Formula & Symmetry & System & Method & Remark & ²⁷Al quadrupolar coupling constant [MHz] & Voronoi spin population of the atom [electrons] \\
\hline
corundum (alumina) & - & Y–Zn complex (Y_Al–Zn_Al), charge 0, spin 1/2, about C1 symmetry, nucleus: Al with 6 O at 1.84 to 1.98 Å, 1.87 Å from the atom with the most spin & r2SCAN on HSE06 geometries & - & -2.22 & -0.006 \\
wurtzite AlN & P63mc & Ge on Al's site next to Hf on Al's site, charge +1, spin 1/2, about C1 symmetry, nucleus: Al with 4 N at 1.88 to 1.89 Å, 3.16 Å from the atom with the most spin & r2SCAN on HSE06 geometries & this charge is never the stable one & 1.96 & 0.012 \\